- W2C (tungsten hemicarbide) (P-31m), vacancy-mediated Pt diffusion, on the W sublattice, in a pair with one W vacancy: PBEsol on r2SCAN geometries (remark: not checked against measurements) vacancy–solute binding energy, positive for attraction 0.34 eV
- ferroelectric orthorhombic hafnium(IV) oxide, (Ti_Hf–O_i) defect complex, charge +2, at a 3-fold site of O, C1 symmetry, atom: the defect's O with the longer distance to its nearest O, with 1 O and 3 Hf as neighbours: r²SCAN single-atom spring constant k_max along the stiffest direction with all other atoms clamped 27.7 eV/Å², on-site force constant along the intermediate principal axis (all other atoms fixed) 12.6 eV/Å², self-force constant along the softest principal axis with the rest of the lattice frozen 8.84 eV/Å²
- one Br atom on a suspended h-BN monolayer with a V_B whose 3 rim atoms are O-substituted: rev-vdW-DF2 on r2SCAN+rVV10 geometries (remark: r2SCAN+rVV10 missed the one such barrier measured; bonds of the sheet break open; the atom probably desorbs more easily than it passes; partly strain, at r2SCAN+rVV10's lattice constant) energy barrier from its landing spot through the sheet to the opposite side 4.75 eV
- RhCl3* dissociation to RhCl2* and Cl* on the Al/Rh-terminated RhAl(110) surface at a preadsorbed CH3CH(CH2)CH3 coverage of 3.0 nm⁻², supercell area of 1.01 nm²: RPBE//rev-vdW-DF2 (remark: the layer rearranges into a higher form than its reference, and a lower one may exist; an adsorbed state may be short-lived; it may split as it lands) ETS − EIS, with the adsorbed reactant as initial state 0.27 eV
- bixbyite diindium trioxide (Ia-3), (Si_In–Si_In) defect complex, charge-state-specific ground-state geometry: HSE06 (remark: not checked against measurements) relaxation volume for q = +2, EF at the VBM -17.6 Å³, relaxation volume in charge state +2 with the Fermi level at the conduction band minimum -5.7 Å³, minimum dE_f/dε over defect orientations for biaxial tensile strain in the (001) plane, q = +2, EF at the VBM 80 meV/%, biaxial strain coefficient of the defect formation energy ((001) plane, tensile positive), highest value over all orientations, charge state +2, Fermi energy at the valence-band edge 292 meV/%, strain sensitivity of the defect formation energy under [110] uniaxial tensile stress, signed minimum over orientations (q = +2, Fermi level at VBM) -31 meV/%, max. dE_f/dε over orientations (uniaxial stress ∥ [110], tensile ε > 0, q = +2, EF = E_VBM) 125 meV/%
- clean In0.5Ga0.5As(110) surface, N atom (in F2N; bonded to 2 F, and to As of the surface) of reacted NF3 (split into F2N (on As) and F (on Ga and In)), areal coverage of 0.69 per square nanometer: r2SCAN+rVV10 (remark: the alloy is an ordered stand-in; other products may be lower) d_min(N–F) 1.41 Å, maximum N–F bond length 1.44 Å, distance from adsorbate N to the bonded surface As atom 2.01 Å, z − z(top heavy atom of the adsorbate-free surface) 1.6 Å
- one Nb atom replacing one Al atom 2.9 Å under the Al-terminated (100) face of NiAl: RPBE on rescaled rev-vdW-DF2 geometries (remark: the same calculation in rev-vdW-DF2 missed its lab check on pure metals) energy change on moving the impurity to this site from an equivalent site 5.7 Å below the surface -0.20 eV
- hexagonal lanthanum sesquioxide, C_La defect, total magnetic moment 1 μB for q = -2 and 2 μB for q = -3, metastable configuration at q = -2: r²SCAN (remark: one charge is never the lowest (negative U); the same atoms are lower as another defect; such energies were too low in their lab check) vertical PL energy, conduction band electron captured by the defect at q = -2 0.38 eV, vertical photoionisation energy for electron release from charge state -3 2.66 eV
- OH-terminated α-cristobalite SiO2(101) with 4.9 single Si-OH groups per nm², band of the Si-O stretch of OH bonded to Hf and Si (one mode per cell) at the reacting site after the step O-HfBr3* + H2O → O-HfBr2(OH)* + HBr (earlier: HfBr4 binds at O-H and loses Br as HBr), 1.6 nm² surface cell: GGA-PBEsol (remark: not checked against measurements; the product may have lower forms) infrared intensity I⊥ (per cell, field perpendicular to the surface plane) 39 km/mol
- elemental silicon-I, Br_Si defect, q = +2, S = 1/2, n_def = 1 × 10²⁰ cm⁻³, no scattering by free electrons or holes: HSE06 (partly with r2SCAN force constants) + T-matrix and Boltzmann transport (remark: the same calculation in r2SCAN missed its lab check on dopants that give free carriers; leaves out scattering by the defect's spin or reorientation; from a small supercell, whose images affect the defect strongly; rough, as an atom is too loosely held to be harmonic) mean phonon-defect scattering rate at 1 THz (mass perturbation only) 0.097 ns⁻¹, mean phonon-defect scattering rate at 1.5 THz (mass perturbation only) 0.60 ns⁻¹, mean phonon-defect scattering rate at 2 THz (mass perturbation only) 2.6 ns⁻¹, mean phonon-defect scattering rate at 3 THz (mass perturbation only) 61 ns⁻¹, mean phonon-defect scattering rate at 4 THz (mass perturbation only) 88 ns⁻¹, mean phonon-defect scattering rate at 6 THz (mass perturbation only) 43 ns⁻¹
- gas-phase ligand exchange MoH2(EtCp)2 + SiH3N(CH3)2 → MoH(N(CH3)2)(EtCp)2 + SiH4: ωB97M-V//ωB97X-D3(BJ) (remark: not checked against measurements; part of the path wasn't followed, so the barrier may be higher) enthalpy of the singlet transition state relative to the separated reactants at 298 K 213.8 kJ mol⁻¹
- clean MgO(100) surface, surface O atom (bonded to 5 Mg, and to Ga of the adsorbate; 0.2 Å above the adsorbate-free surface's top heavy atom) beside intact adsorbed GaEt3, areal coverage of 0.71 per square nanometer: HSE06 ΔSCF on r2SCAN+rVV10 geometries (remark: its lab check passed, but had no case like this) O 1s binding energy (referenced to the vacuum level of the adsorbate-free surface, calibrated to one measured line) 534.22 eV, O 1s relative binding energy (substrate line set to zero) 0.52 eV
- the gas-phase protolysis IrCl(CO)3 + H2O2 → Ir(OOH)(CO)3 + HCl: transition-state theory with Eckart tunneling on ωB97M-V//ωB97X-D3(BJ) (remark: this method missed its lab check on rates) log10 k_HPL at 100 °C (k in cm³/molecule/s) -23.1, log10 k_HPL at 200 °C (k in cm³/molecule/s) -21.4, log10 k_HPL at 300 °C (k in cm³/molecule/s) -20.2, log10 k_HPL at 400 °C (k in cm³/molecule/s) -19.4
- amorphous InGaZnO4 of low density (4.75 g/cm³), O atom (neighbours Ga at 1.85 Å (which has 4 O), Ga at 1.86 Å (4 O), Zn at 1.95 Å (3 O); 4.87 Å from the defect) at an O vacancy holding one H (charge 0; as H on metal; the missing O was bonded to 1 In and 3 Zn; nearest metals Zn at 1.8 Å, Zn at 1.9 Å, In at 2.1 Å, Zn at 2.3 Å and Zn at 3.4 Å): LAK on r2SCAN geometries (remark: not checked against measurements; a learned potential made the glass; this form is never the stable one in HSE06) oxygen-17 isotropic hyperfine coupling (HFC) -67.6 MHz, ¹⁷O hyperfine tensor eigenvalue closest to zero -58.6 MHz, ¹⁷O hyperfine principal value (intermediate in magnitude) -58.6 MHz, ¹⁷O HFC tensor principal value of greatest magnitude -85.5 MHz
- Ru(0001) surface with a 1/4 ML p(2×2) oxygen adlayer in hcp hollow sites, surface Ru atom (bonded to O and 9 Ru, and to Ru of the adsorbate; 1.2 Å below the adsorbate-free surface's top heavy atom; one of 2 alike) beside reacted (benzene)(1,3-cyclohexadiene)ruthenium (split into C6H8Ru (on O and Ru) and C6H6 (with no bond to the surface)), areal coverage of 0.99 per square nanometer: RPBE ΔSCF on r2SCAN+rVV10 geometries (remark: its lab check passed, but had no case like this; other products may be lower) Ru 3d5/2 BE (vs. EF, one-point calibration to experiment) 280.11 eV, Ru 3d5/2 relative binding energy (substrate line set to zero) 0.12 eV
- cubic diamond (carbon), (Ge_C–C_i) defect complex, charge -1, spin 1/2, about Cs symmetry, nucleus: C with 3 C at 1.40 to 1.44 Å and 1 Ge at 1.81 Å, 1.4 Å from the atom with the most spin: PBEsol on HSE06 geometries ¹³C isotropic hyperfine parameter a_iso -20.3 MHz, ¹³C anisotropic hyperfine parameter b (A∥ = a + 2b) -1.63 MHz, spin density integrated over the atom's Voronoi cell 0.007 electrons